Simulation summary

PBE0-D3(BJ)//ωB97X-D3(BJ) run on gas-phase dissociative electron attachment e⁻ + TaF5(OMe2) → TaF4(OMe2) + F⁻ (remark: not checked against measurements) finished: thermochemical threshold at 0 K = 2.94 eV
transition-state theory on rev-vdW-DF2//r²SCAN+rVV10 run on bare W(110), reaction C6H9* + H2 → hexyne + H* at a full inhibitor layer of 3-hexyne (bound by hexyne → C6H9* + ½ H2; 3.4 per nm²), 1.48 nm² cell, gas at 10 Pa (remark: r2SCAN+rVV10 missed its lab check on layers' densities and losses; a barrierless path may exist; a higher saddle may lie on the way; the saddle may be that of another motion) finished: Arrhenius Ea of the reaction from the adsorbed state at 250 °C = 0.85 eV, log10[k(250 °C)/s⁻¹] for the adsorbed precursor state reacting = 4.9, base-10 logarithm of the reverse rate coefficient in s⁻¹ at 250 °C = -0.6, log10 of the reactive uptake coefficient at 250 °C = -22.0
DFT (r2SCAN) run on zirconium silicate [I41/amd], oxygen-vacancy-assisted migration of oxygen-site chlorine, path: the lowest for long-range travel, charge +3 (remark: not checked against measurements) finished: migration barrier = 3.36 eV, pressure derivative of the migration barrier, dE_m/dP = 3.4 Å³, ∂Em/∂ε_biax in the (001) plane, tensile strain positive = -17 meV/%, lowest (signed) strain coefficient of the migration energy among orientations, under uniaxial tension along [100] = -147 meV/%, highest change in migration barrier per unit tensile strain over all orientations, uniaxial stress along [100] = 131 meV/%
r²SCAN+rVV10 with PBEsol's Born charges and ε∞ run on perovskite-type SrTiO3 in which calcium replaces 4 of the strontium atoms in 8 formula units, one quasi-random cell, (001) film at +3% biaxial strain, space group Pm, pseudocubic axes a ≤ b, single domain at 0 K and fixed strain (remark: this method missed its lab check; the perovskite cell's tilts and polarity may come from its cation order; for one orientation of the dopants; the cell is polar, so this may be a frozen ferroelectric's response; omits the quantum motion that keeps real SrTiO3 non-polar) finished: mean static relative permittivity = 43.4, static dielectric constant εs normal to the film plane = 46.9, static relative permittivity along the a axis = 28.7, zero-frequency dielectric constant for E ∥ b = 54.4, static relative permittivity along the c axis = 46.9
DFT (r2SCAN) run on amorphous 4:1:1 indium-gallium-zinc oxide, O atom (bonded to 2 In and 2 Zn; 2.89 Å from the defect) at interstitial H (charge +1; as a hydroxyl; nearest metals Zn at 2.2 Å, Zn at 2.3 Å, In at 2.7 Å, In at 2.7 Å and In at 2.8 Å) (remark: not checked against measurements; a learned potential made the glass; includes a lasting rearrangement of the glass; without the cell's charged background, about 0.2 eV higher per unit of positive charge; with the core hole its sign may differ) finished: initial-state chemical shift of the O 1s binding energy from its mean in the defect-free film = -0.25 eV, O 1s BE shift (initial state only, same atom, defective minus pristine) = -0.23 eV
RPBE on r²SCAN geometries run on N3Ta4 [I4/mmm], vacancy-mediated copper diffusion, ordered alloy, substitutional on the Ta site, paired with a Ta vacancy (remark: not checked against measurements) finished: impurity–vacancy binding energy (positive if attractive) = 0.33 eV
rev-vdW-DF2//r²SCAN+rVV10 run on amorphous SiO2 with a surface OH concentration of 4.1 × 10¹⁴ cm⁻², etch step (*O)3Si(OH) + H2O(g) → (*O)2Si(OH)2 + *OH (H2O breaking the Si-O back bond), initial d(Si–O) = 1.60, 1.63, 1.64, 1.64 Å at one Si site, 1.45 nm² supercell (remark: not checked against measurements; one patch of a glass that a learned potential made; one site of one small amorphous model; the surface is metastable, as it has a lower form) finished: ΔE_ads before reaction (negative if bound) = -0.58 eV, energy of the product relative to the separated reactants = -0.82 eV, reaction energy from the separated reactants to the product, at the best site found = -1.11 eV
DFT (r2SCAN) run on wurtzite-type Al0.83Sc0.17N with indium substituted on 4.17% of the cation sites, σ = 0, Al38Sc8In2N48 SQS (one configuration), homogeneous P reversal, wurtzite → h-BN-like → inverted wurtzite (remark: the same calculation in r2SCAN+rVV10 missed its lab check; real films switch at far lower fields) finished: intrinsic Ec from the steepest slope of the path (forward) = 24.6 MV/cm, intrinsic switching field from the maximum slope of the energy path, backward = 24.5 MV/cm